{"compound": "Ga1 In1 N2", "space_group": "P3m1", "method": "PBE", "V/N [Å³ per atom]": 14}
{"compound": "S1 Se1 Zn2", "space_group": "P3m1", "system": "neutral Zn vacancy defect (VZn) (next to 3 S and 1 Se), 36-atom supercell at +1% equibiaxial strain parallel to (0001), pure elements as reservoirs", "method": "PET-OMat-S (machine-learned potential)", "ΔEf [eV]": 3.4}
{"compound": "Ag1 Cl1 In1 P1", "space_group": "Cm", "system": "+4.5% biaxial strain in the (10-10) plane, indexed on the ordered cell", "method": "PBE", "unit-cell parameter a [Å]": 7.162, "unit-cell parameter b [Å]": 4.401, "length of lattice vector c [Å]": 7.409}
{"compound": "N3 Ti2 Zr1", "space_group": "Immm", "system": "(001) surface, 9.3 Å thick film", "method": "PBE", "workfunction [eV]": 3.4}
{"compound": "Mg1 O6 Sn5", "space_group": "Pmm2", "system": "nanosheet, layer number N = 1", "method": "rVV10", "remark": "doubtful: it relaxed to a cell whose proportions differ from the given one's by over 8%", "calculated minimum direct energy gap [eV]": 2.669}
{"compound": "Au1 Ga1 Li1", "space_group": "F-43m", "system": "(110) surface, 10.6 Å thick film", "method": "PBE+D3(BJ)", "remark": "doubtful: it includes the strain energy of another functional's geometry", "specific surface energy [J/m^2]": 1.0}
{"compound": "Al5 Co2", "space_group": "C2/m", "system": "(100) surface, 12.6 Å thick film", "method": "MACE-MPA-0 (machine-learned potential)", "specific surface energy [J/m^2]": 1.4}
{"compound": "W2GeSi3", "space_group": "Amm2", "system": "(010) surface, 9.1 Å film", "method": "PBEsol", "workfunction [eV]": 4.4}
{"compound": "Mn1 S2", "space_group": "Fd-3m", "system": "(001) surface, 9.3 Å thick film", "method": "PBEsol", "magnetic moment per atom [μB/atom]": 0.9}
{"compound": "Se2 Te3 Zn5", "space_group": "Cm", "system": "neutral Zn vacancy defect (VZn) (site 1 of 5), 30-atom simulation cell, with respect to the elemental phases", "method": "SevenNet-0+D3(BJ) (machine-learned potential)", "ΔEf [eV]": 2.0}
{"compound": "orthorhombic Ca2Si", "system": "Co substitutional on Ca (CoCa) (4-fold site), 1-in-16 replacement", "method": "r²SCAN", "remark": "doubtful: the moment doesn't fit the electron count, so bands are partly filled on this k-mesh", "total spin moment ms of the cell [μB]": 2.802, "maximum site-projected spin moment [μB]": 1.919}
{"compound": "Al10 Mo1 Ti1", "space_group": "R-3", "system": "Sn substitutional on Al (SnAl) (next to 9 Al and 3 Ti), 1-in-40 replacement", "method": "PET-OMAD-S (machine-learned potential)", "substitution energy E_sub [eV]": 0.6}